First-principles data

## monoclinic RbNa<sub>2</sub>HoBr<sub>6</sub> in No. 5
r²SCAN+rVV10 results
modulus of rigidity: 7 GPa
Young's modulus E: 16 GPa

## La3RuAg in Pnma
r²SCAN+rVV10 results
modulus of rigidity: 9 GPa
Young's modulus E: 25 GPa

## trigonal Ca<sub>3</sub>Al<sub>3</sub>NbSi<sub>2</sub>O<sub>14</sub> in No. 150
r²SCAN results
modulus of rigidity: 50 GPa
Young's modulus E: 132 GPa

## tetragonal Mn<sub>6</sub>ZnGeN<sub>2</sub> in No. 123
r²SCAN results
modulus of rigidity: 64 GPa
Young's modulus E: 161 GPa

## orthorhombic HfTa<sub>3</sub>C<sub>4</sub> in No. 65
GGA-PBEsol results
modulus of rigidity: 228 GPa
Young's modulus E: 552 GPa

## VOs in Pm-3m
r²SCAN results
modulus of rigidity: 142 GPa
Young's modulus E: 367 GPa

## monoclinic KBaCd<sub>2</sub>V<sub>3</sub>O<sub>11</sub> in No. 14
r²SCAN+U results
modulus of rigidity: 21 GPa
Young's modulus E: 55 GPa

## orthorhombic HfZnAl in No. 74
r²SCAN results
modulus of rigidity: 93 GPa
Young's modulus E: 223 GPa

## tetragonal KPrTe<sub>4</sub> in No. 125
r²SCAN results
modulus of rigidity: 17 GPa
Young's modulus E: 41 GPa

## trigonal Hf<sub>2</sub>O in No. 162
r²SCAN results
modulus of rigidity: 111 GPa
Young's modulus E: 278 GPa

## tetragonal Ta<sub>2</sub>CoAl<sub>8</sub> in No. 123
r²SCAN results
modulus of rigidity: 79 GPa
Young's modulus E: 200 GPa

## HfVSi in I4/mmm
r²SCAN results
modulus of rigidity: 77 GPa
Young's modulus E: 198 GPa

## monoclinic LiSnF<sub>3</sub> in No. 14
r²SCAN+rVV10 results
modulus of rigidity: 14 GPa
Young's modulus E: 36 GPa

## tetragonal Ba<sub>4</sub>HfAs<sub>4</sub> in No. 137
r²SCAN+rVV10 results
modulus of rigidity: 17 GPa
Young's modulus E: 45 GPa

## monoclinic Y<sub>2</sub>Pd<sub>5</sub>Au<sub>5</sub> in No. 12
r²SCAN results
modulus of rigidity: 40 GPa
Young's modulus E: 110 GPa

## monoclinic Gd<sub>2</sub>Fe<sub>12</sub>P<sub>7</sub> in No. 6
r²SCAN results
modulus of rigidity: 75 GPa
Young's modulus E: 187 GPa

## orthorhombic Zr<sub>3</sub>ZnS in No. 63
r²SCAN results
modulus of rigidity: 39 GPa
Young's modulus E: 106 GPa

## CdIn4As4Se in Cm
r²SCAN+rVV10 results
modulus of rigidity: 25 GPa
Young's modulus E: 66 GPa

## AuTl2Bi in Cmcm
r²SCAN+rVV10 results
modulus of rigidity: 5 GPa
Young's modulus E: 15 GPa

## orthorhombic TiNb<sub>4</sub>In in No. 65
r²SCAN results
modulus of rigidity: 53 GPa
Young's modulus E: 142 GPa

## V3GaC in Cmcm
r²SCAN results
modulus of rigidity: 93 GPa
Young's modulus E: 240 GPa

## orthorhombic Sc<sub>5</sub>As<sub>4</sub>Te in No. 71
r²SCAN results
modulus of rigidity: 59 GPa
Young's modulus E: 143 GPa

## Zn2Ni11O13 in Immm
r²SCAN+U results
modulus of rigidity: 102 GPa
Young's modulus E: 263 GPa

## monoclinic Ca<sub>2</sub>HoTaO<sub>6</sub> in No. 14
r²SCAN results
modulus of rigidity: 87 GPa
Young's modulus E: 219 GPa